Computed values

Within PBEsol (partly with r2SCAN force constants) + T-matrix and Boltzmann transport, W on the Ga site (WGa) in beta-gallium(III) oxide (C2/m, monoclinic) (octahedral Ga site, charge +2, 1 unpaired electron, no free-carrier scattering, 1e20 defects/cm³, averaged over directions) (remark: the same calculation in r2SCAN missed its lab check on dopants that give free carriers; the defect's scattering is probably a little low; leaves out scattering by the defect's spin or reorientation) is found to have a lattice thermal conductivity κ_L at 200 K of 19.5 W/m·K, a lattice thermal conductivity κ_L at 400 K of 10.1 W/m·K and a lattice thermal conductivity κ_L at 600 K of 6.92 W/m·K. Within r2SCAN + T-matrix and Boltzmann transport, the Ni interstitial (Ni_i) in corundum (aluminum oxide) (neutral, 1e20 defects/cm³, averaged over directions) (remark: this method missed its lab check) is found to have a lattice thermal conductivity κ_L at 200 K of 37.1 W/m·K, a lattice thermal conductivity κ_L at 400 K of 19.7 W/m·K and a lattice thermal conductivity κ_L at 600 K of 13.9 W/m·K. Pb on Zn's site in ZnInGaO4 (R3m) (ordered model, charge +2, no free-carrier scattering, 1e20 defects/cm³, averaged over directions) was studied in HSE06 (partly with r2SCAN force constants) + T-matrix and Boltzmann transport (remark: the same calculation in r2SCAN missed its lab check on dopants that give free carriers; the defect's scattering is probably a little low; the real, disordered material conducts heat much less well), where its lattice thermal conductivity κ_L at 200 K equals 26.0 W/m·K, its lattice thermal conductivity κ_L at 400 K equals 12.8 W/m·K and its lattice thermal conductivity κ_L at 600 K equals 8.65 W/m·K. Within r2SCAN + T-matrix and Boltzmann transport, Co on the Al site (CoAl) in zinc-blende aluminum antimonide (charge -1, 3 unpaired electrons, no free-carrier scattering, 1e20 defects/cm³) (remark: this method missed its lab check on dopants that give free carriers; the defect's scattering is probably a little low; leaves out scattering by the defect's spin or reorientation) is found to have a lattice thermal conductivity κ_L at 200 K of 63.6 W/m·K, a lattice thermal conductivity κ_L at 400 K of 33.4 W/m·K and a lattice thermal conductivity κ_L at 600 K of 21.6 W/m·K. H on the Sb site (HSb) in zinc-blende gallium antimonide (F-43m, cubic) (neutral, H relaxed off the site, like an interstitial beside a vacancy, 1e20 defects/cm³) was studied in r2SCAN + T-matrix and Boltzmann transport (remark: this method missed its lab check; rough, as an atom is too loosely held to be harmonic), where its lattice thermal conductivity κ_L at 200 K equals 10.9 W/m·K, its lattice thermal conductivity κ_L at 400 K equals 7.40 W/m·K and its lattice thermal conductivity κ_L at 600 K equals 5.74 W/m·K. Within HSE06 (partly with r2SCAN force constants) + T-matrix and Boltzmann transport, Cr on Al's site in wurtzite AlN (P63mc) (charge -1, 4 unpaired electrons, no free-carrier scattering, 1e20 defects/cm³, averaged over directions) (remark: the same calculation in r2SCAN missed its lab check on dopants that give free carriers; the defect's scattering is probably a little low; leaves out scattering by the defect's spin or reorientation) is found to have a lattice thermal conductivity κ_L at 200 K of 201 W/m·K, a lattice thermal conductivity κ_L at 400 K of 111 W/m·K and a lattice thermal conductivity κ_L at 600 K of 79.2 W/m·K. Within HSE06 (partly with r2SCAN force constants) + T-matrix and Boltzmann transport, Ti on C's site in 4H-SiC (P63mc) (4H polytype, hexagonal (h) C site, charge +1, 1 unpaired electron, Ti relaxed off the site, like an interstitial beside a vacancy, no free-carrier scattering, 1e20 defects/cm³, averaged over directions) (remark: the same calculation in r2SCAN missed its lab check on dopants that give free carriers; the defect's scattering is probably a little low; leaves out scattering by the defect's spin or reorientation; from a small supercell, whose images affect the defect strongly) is found to have a lattice thermal conductivity κ_L at 200 K of 288 W/m·K, a lattice thermal conductivity κ_L at 400 K of 126 W/m·K and a lattice thermal conductivity κ_L at 600 K of 86.9 W/m·K. Within HSE06 (partly with r2SCAN force constants) + T-matrix and Boltzmann transport, the C interstitial (C_i) in zinc-blende indium phosphide (neutral, 2 unpaired electrons, 1e20 defects/cm³) (remark: the same calculation in r2SCAN missed its lab check; leaves out scattering by the defect's spin or reorientation; rough, as an atom is too loosely held to be harmonic) is found to have a lattice thermal conductivity κ_L at 200 K of 36.1 W/m·K, a lattice thermal conductivity κ_L at 400 K of 20.4 W/m·K and a lattice thermal conductivity κ_L at 600 K of 14.3 W/m·K. Within r2SCAN + T-matrix and Boltzmann transport, the F interstitial (F_i) in zinc-blende GeSi (F-43m, cubic) (ordered model, charge +1, no free-carrier scattering, 1e20 defects/cm³) (remark: this method missed its lab check on dopants that give free carriers; the real, disordered material conducts heat much less well; rough, as an atom is too loosely held to be harmonic; its structure depends on the supercell's size) is found to have a lattice thermal conductivity κ_L at 200 K of 79.7 W/m·K, a lattice thermal conductivity κ_L at 400 K of 50.6 W/m·K and a lattice thermal conductivity κ_L at 600 K of 37.9 W/m·K. Interstitial Fe in zinc-blende ZnSe (F-43m) (charge +1, 3 unpaired electrons, no free-carrier scattering, 1e20 defects/cm³) was studied in r2SCAN + T-matrix and Boltzmann transport (remark: this method missed its lab check on dopants that give free carriers; the defect's scattering is probably a little low; leaves out scattering by the defect's spin or reorientation), where its lattice thermal conductivity κ_L at 200 K equals 19.1 W/m·K, its lattice thermal conductivity κ_L at 400 K equals 10.2 W/m·K and its lattice thermal conductivity κ_L at 600 K equals 6.74 W/m·K. Be on the Sn site (BeSn) in tetragonal rutile tin dioxide (charge -2, Be relaxed off the site, no free-carrier scattering, 1e20 defects/cm³, averaged over directions) was studied in HSE06 (partly with r2SCAN force constants) + T-matrix and Boltzmann transport (remark: the same calculation in r2SCAN missed its lab check on dopants that give free carriers; the defect's scattering is probably a little low), where its lattice thermal conductivity κ_L at 200 K equals 39.6 W/m·K, its lattice thermal conductivity κ_L at 400 K equals 22.4 W/m·K and its lattice thermal conductivity κ_L at 600 K equals 15.9 W/m·K. C on the N site (CN) in beta-silicon nitride (P63/m, hexagonal) (2c (on the threefold axis) N site, charge +1, C relaxed off the site, no free-carrier scattering, 1e20 defects/cm³, averaged over directions) was studied in HSE06 (partly with r2SCAN force constants) + T-matrix and Boltzmann transport (remark: the same calculation in r2SCAN missed its lab check on dopants that give free carriers; the defect's scattering is probably a little low; this method makes the pure crystal's conductivity far too high), where its lattice thermal conductivity κ_L at 200 K equals 224 W/m·K, its lattice thermal conductivity κ_L at 400 K equals 102 W/m·K and its lattice thermal conductivity κ_L at 600 K equals 66.5 W/m·K.